(110) cubic AlRuNbMg surface (space group #216), 4.4 Å thick by HISS (remark: doubtful: it includes the strain energy of another functional's geometry) => surface energy γ 1.95 J/m2
(010) monoclinic ordered In0.25Al0.75P0.5As0.5 surface (space group #8), 10.0 Å thick by DFT (r2SCAN) => surface energy γ 0.85 J/m2
(100) tetragonal Mo5NbTa2 surface (space group #139), 9.0 Å thick by DFT (PBEsol) => surface energy γ 3.01 J/m2
(001) monoclinic IrSiTe surface (space group #14), 8.7 Å thick by PET-OMAD-S+D3(BJ) (machine-learned potential) => surface energy γ 1.75 J/m2
(100) tetragonal Cu2NiTi surface (space group #129), 9.2 Å thick by DFT (LDA) (remark: doubtful: it includes the strain energy of another functional's geometry) => surface energy γ 2.49 J/m2
(010) orthorhombic AlCuNi surface (space group #63), 11.7 Å thick by PET-OMat-S (machine-learned potential) => surface energy γ 1.86 J/m2
(100) tetragonal Au4Pd3Y surface (space group #139), 6.1 Å thick by HSE12 (remark: doubtful: it includes the strain energy of another functional's geometry) => surface energy γ 1.16 J/m2
(110) tetragonal Rh4CrTi5 surface (space group #123), 8.4 Å thick by DFT (PBEsol) => surface energy γ 2.27 J/m2
MnAuO3 (space group P21/m), (100) surface, 17.8 Å film by LDA+U (remark: not the ground state; doubtful: it includes the strain energy of another functional's geometry) => surface energy γ 1.81 J/m2
(10-10) rhombohedral Mo3V3Sb2 surface (space group #155), 4.1 Å thick by DFT (LDA) (remark: doubtful: it includes the strain energy of another functional's geometry) => surface energy γ 2.11 J/m2
(11-20) hexagonal SnTaSe2 surface (space group #187), 10.2 Å thick by MACE-MPA-0 (machine-learned potential) => surface energy γ 0.66 J/m2
MoPtPd (space group Imm2), (110) surface, 11.2 Å film by DFT (r2SCAN) => surface energy γ 2.11 J/m2